HSE06 hybrid DFT run on Sn_S point defect in suspended monolayer 2H-WS2 finished: q at EF = E_VBM + Eg/2 = 0.00 e, upper limit of the stable charge-state range = 1 e, most negative thermodynamically stable charge = -1 e
r2SCAN+rVV10 run on an adatom of Sn on free-standing monolayer GaS finished: q at EF = E_VBM + Eg/2 = 1 e
dielectric-dependent range-separated hybrid r2SCAN run on C_BV_N centre in freestanding single-layer hexagonal BN finished: q at EF = E_VBM + Eg/2 = 0.00 e, upper limit of the stable charge-state range = 2 e, most negative thermodynamically stable charge = -2 e
dielectric-dependent range-separated hybrid r2SCAN run on Ta on Mo's site beside an adatom of H in free-standing monolayer 2H-MoS2 finished: q at EF = E_VBM + Eg/2 = 0.00 e, upper limit of the stable charge-state range = 1 e, most negative thermodynamically stable charge = -1 e